{"formula": "CH4_ads on molybdenum (110)", "xc": "detailed balance with unit sticking on rev-vdW-DF2", "remark": "this method missed its lab check on binding energies", "log10 k_des (s⁻¹) at 200 °C": 11.2, "log10 k_des (s⁻¹) at 300 °C": 11.2, "log10 k_des (s⁻¹) at 400 °C": 11.2}